{"compound": "rhombohedral Ca3Ni7Cu2", "space_group": "R-3m, No. 166", "method": "DFT (PBE)", "average volume per atom [Å³ per atom]": 14.9}